formula  space group  system  functional  remark  result
CHOH adsorbed on Al-terminated NiAl(100)  -  -  rev-vdW-DF2  -  shortest bond from adsorbate C to surface Al 2.00 Å; shortest bond from adsorbate O to surface Al 1.98 Å; C-H bond length within the adsorbate 1.10 Å; C-O bond length within the adsorbate 1.55 Å; O-H bond length within the adsorbate 0.98 Å
V_Ga close to the coherent Al0.5Ga0.5N/GaN(0001) heterointerface, Al0.5Ga0.5N strained to GaN  -  Al0.5Ga0.5N side of interface 2, which is the N-polar (000-1) face of GaN, 3.5 Å in, 4 N nearest neighbours  HISS  one site in one model; the defect moves or rebonds away from this site; the same calculation in HSE06 missed its lab check  transition level above valence band of GaN (+4/+3) 0.30 eV; transition level above valence band of GaN (+3/0) 0.78 eV
bilayer of GaSe-type GaInS2 (S-Ga-In-S from the bottom) on PtSe2 in AbC CaaC stacking  -  bottom-up stacking notation, uppercase anions, strained into a commensurate 1×1 cell  optB86b-vdW  not checked against measurements  electrostatic potential step (vacuum above minus below) -281.3 mV
P21/c HfO2 co-doped with 3.12% Al on the cation sublattice and 1.56% H on the anion sublattice  -  cell and ions relaxed to zero stress, single Hf31AlO63H SQS cell  r2SCAN+rVV10  -  effective coordination number of Al 4.8; mean bond length of Al 1.904 Å; effective coordination number of Hf 6.7; mean bond length of Hf 2.122 Å; effective coordination number of O 3.4; mean bond length of O 2.117 Å
gaseous SnFI2  -  name: fluorodiiodotin  binary-encounter-Bethe (BEB) theory on G0W0 levels//ωB97X-D3(BJ)  not checked against measurements  electron-impact ionization rate coefficient (Maxwellian electrons, kT = 2 eV) 7.1e-16 m³/s; electron-impact ionization rate coefficient (Maxwellian electrons, kT = 3 eV) 5.3e-15 m³/s; electron-impact ionization rate coefficient (Maxwellian electrons, kT = 5 eV) 3e-14 m³/s; electron-impact ionization rate coefficient (Maxwellian electrons, kT = 10 eV) 1.3e-13 m³/s
the aqueous oxidation of the Ge-Ge bond of Ge(GeH3)3-GeH3 (a cluster model of germanium) by H2O2 with HF  -  3 further explicit waters, etchant at 1 mol/L, its parts already together, one-step oxidation  ωB97M-V/SMD//B3LYP-D4  this method missed its lab check; B3LYP-D4 and ωB97M-V disagree, so the saddle may be misplaced; probably too high, as this functional overestimates saddles with a long O-O bond; ωB97M-V's barriers for Ge and SiGe are far above those from measured etch rates  Gibbs energy barrier at 25 °C (largest rise from the reactants or any minimum reached first) 165.2 kJ/mol; log10 of the Eyring rate per bond in s⁻¹ (25 °C, 1 mol/L of preassociated etchant) -16.2
h-BN  -  Si on the B site, spin magnetic moments of 0 and 1 μB in charge states +1 and 0, respectively  DD-r2SCAN  one vibration describes it poorly; from an extrapolated curve; such values missed their lab check  Huang Rhys factor (charge 0, from the geometry of charge +1) 97
monoclinic HfO2  P21/c  N on O's site next to Sc on Hf's site, charge -1, spin 1/2, on the O site with 4 Hf at a mean 2.20 Å, about C1 symmetry, nucleus: Hf with 6 O at 2.03 to 2.29 Å and 1 N at 2.13 Å, 2.13 Å from the atom with the most spin  PBEsol on HSE06 geometries  this charge is never the stable one; the isotropic part lacks core polarization  isotropic ¹⁷⁷Hf hyperfine coupling a -13.6 MHz; axial ¹⁷⁷Hf hyperfine coupling b (A∥ = a + 2b) 0.85 MHz
theta-Al2O3  C2/m  F on O's site next to F on O's site, charge +1, spin 1/2, on the O site with 3 Al at a mean 1.83 Å and the O site with 3 Al at a mean 1.79 Å, about C1 symmetry, nucleus: F with 3 Al at 1.84 to 1.98 Å, part of the defect, 1.9 Å from the atom with the most spin  HSE06 hybrid DFT  this charge is never the stable one; in a test radical the isotropic part was over 25% off the all-electron value  principal ¹⁹F hyperfine value (smallest in size) 1496 MHz; principal ¹⁹F hyperfine value (middle in size) 1501 MHz; principal ¹⁹F hyperfine value (largest in size) 1860 MHz; core-polarization part of the isotropic ¹⁹F hyperfine coupling -51.0 MHz
HfO2:N,H in the polar Pca21 orthorhombic phase, 1.56% N and 1.56% H anion-site substitution  -  polar–spacer layer exchange pathway, uniform ferroelectric switching in a Hf32O62NH supercell at zero stress  DFT-LDA  the same calculation in r2SCAN+rVV10 missed its lab check; another path to the same state is lower; real films switch at far lower fields  intrinsic coercive field from the path's steepest slope (forward) 22.5 MV/cm; intrinsic coercive field from the path's steepest slope (backward) 19.7 MV/cm
zinc-blende GaP  F-43m  Cd on Ga's site next to a vacancy of P, in its lowest form at each charge  HSE06 hybrid DFT  the spin is unsure; not checked against measurements  lowest principal value of the elastic dipole (positive if it expands the crystal) (charge -2, Fermi level at the valence band top) -13.1 eV; middle principal value of the elastic dipole (positive if it expands the crystal) (charge -2, Fermi level at the valence band top) -11.3 eV; highest principal value of the elastic dipole (positive if it expands the crystal) (charge -2, Fermi level at the valence band top) 2.2 eV
amorphous phase of In-Ga-Zn-O with 3:1:2 cation stoichiometry  -  In atom (with a share of the trapped electrons; neighbours O at 2.15, 2.17, 2.23 and 2.23 Å; nearest metal In at 2.78 Å; 4.21 Å from the defect) at interstitial H (charge -1; as a hydroxyl; nearest metals Ga at 2.3 Å, Zn at 2.5 Å, In at 2.6 Å, In at 2.8 Å and Zn at 2.8 Å)  r2SCAN ΔSCF  not checked against measurements; a learned potential made the glass; it may ionize in a larger cell; metals trap two of the electrons, and in HSE06 such forms are almost never as stable as charge +1; without the cell's charged background, about 0.2 eV higher per unit of positive charge  core-level In 3d binding-energy shift (relative to its element's mean in the defect-free film) -0.60 eV
4H-SiC  #186  Be on the Si site paired with Ti on the Si site, 4H polytype, charge -1, spin 1/2, on the hexagonal site of Si and the quasi-cubic site of Si, about C1 symmetry, nucleus: Si with 4 C at 1.86 to 1.90 Å, 1.86 Å from the atom with the most spin, the 3rd highest in isotropic coupling's size of 3 such  HSE06 hybrid DFT  the isotropic part lacks core polarization  isotropic ²⁹Si hyperfine coupling a 24.4 MHz; axial ²⁹Si hyperfine coupling b (A∥ = a + 2b) 0.66 MHz
decomposition of surface-bound Rh(CH3C(O)CHC(CH2)O) to adsorbed Rh and adsorbed CH3C(O)CHC(CH2)O on rhodium (100)  -  -  rev-vdW-DF2  this method missed its lab check; the barrier may be too low, as DFT didn't follow the whole path; an earlier saddle may be higher  activation barrier from the adsorbed reactant 0.99 eV
rutile GeO2 (P42/mnm) doped with Mo on 6.25% of the Ge sites (2.2×10²¹ cm⁻³)  -  neutral dopants in a periodic supercell, undoped r2SCAN lattice parameters, without SOC  TASK on r2SCAN geometries  not checked against measurements; one dopant per cell can't show mixed charge states  number of free carriers per dopant in the host's bands 0.00
Fe  #229  cleavage along a (100) plane doped with As at Fe sites, arsenic sheet concentration 3.22/nm², equivalent to 1 in every 4 primitive planar cells, neutral supercell, split at an interlayer distance of 1.39 Å  r2SCAN on rescaled PBEsol geometries  not checked against measurements  change in the rigid work of separation per As atom (from the pure crystal's) -1.20 eV; peak traction (in rigid separation, estimated at PBEsol's peak opening) 28.1 GPa; relative change in the peak traction (from the pure crystal's, estimated at PBEsol's peak opening) -12.9 %
amorphous Ga-Zn oxide (Ga:Zn = 1:5)  -  Zn atom (bonded to 5 O at 1.94 to 2.41 Å), defect-free, quenched sample 7  HSE06 on r2SCAN geometries  such values missed their lab check; a learned potential made the glass  quadrupole coupling C_Q of ⁶⁷Zn 29.5 MHz
amorphous phase of In-Ga-Zn-O with 3:2:1 cation stoichiometry  -  O atom (bonded to 2 In and 1 Zn; 2.46 Å from the defect) at interstitial H (charge -1; as H on metal; nearest metals In at 1.8 Å, In at 1.9 Å, In at 2.7 Å, In at 3.0 Å and Zn at 3.2 Å)  LAK on r2SCAN geometries  such values missed their lab check; a learned potential made the glass; usually not the lowest form at this charge  quadrupole coupling C_Q of ¹⁷O 2.45 MHz
cubic Y2O3  -  Bi on the Y site, charge -3, spin 1/2, on the Y site with 6 O at a mean 2.28 Å, about C1 symmetry, nucleus: O with 3 Y at 2.10 to 2.27 Å, 3.2 Å from the atom with the most spin  DD-PBE0 on HSE06 geometries  this charge is never the stable one  isotropic ¹⁷O hyperfine coupling a -10.4 MHz; axial ¹⁷O hyperfine coupling b (A∥ = a + 2b) -4.14 MHz; quadrupole coupling eQVzz/h of ¹⁷O -1.29 MHz; net spin on the atom (in its Voronoi cell) 0.039 electrons
the gas-phase addition Mo((CH3)3CN)2Cl2 + SiH4 → MoH(SiH3NC(CH3)3)((CH3)3CN)Cl2  -  -  r2SCAN-D4//ωB97X-D3(BJ)  not checked against measurements  reaction enthalpy at 298 K -13.0 kJ/mol
amorphous SiO2 containing one OH for every six silicon atoms (simulated as Si36O75H6)  -  reaction Si-O + H2S → Si-SH + H-O of one molecule with one Si-O bond, representative scissile bond of 1.59 Å, attacked Si center 4-fold coordinated by O, departing O 2-fold by Si with a bond angle of 172°  rev-vdW-DF2 on r2SCAN+rVV10 geometries  the same calculation in r2SCAN+rVV10 missed its lab check on reaction energies; the glass is a bond-switching model; the attacked bond doesn't fully break  reaction energy (from the free gas and the empty glass, negative if favourable) 1.58 eV
the aqueous cleavage of the Si-H bond of Si(SiH3)3-H (a cluster model of silicon) by OH⁻  -  2 further explicit waters, etchant at 1 mol/L, associative path  ωB97M-V/C-PCM//B3LYP-D4  this method missed its lab check; in ωB97M-V/SMD it lies below a neighboring minimum, so is no barrier from that side  Gibbs energy of the third transition state relative to the separated reactants (H transfer, 25 °C) 44.2 kJ/mol
TiSi2  #70  freestanding 2.98 nm thick membrane with (001) surface orientation, made, 14-atomic-layer slab with an ordered overlayer of 5.1 F atoms per nm² adsorbed on its upper surface, axes chosen so that a < b < c  PBEsol on rescaled r2SCAN geometries  this method missed its lab check on elements' work functions  work function (mean of the top and bottom faces) 4.66 eV
added Mg atom in a-La2O3  -  +2 charge state, Fermi level at the middle of the gap, averaged over supercells using the most stable site in each  DD-PBE0 on r2SCAN geometries  not checked against measurements; a learned potential made the glass; the glass settled further in some cells  solution energy (against a free Mg atom) -5.36 eV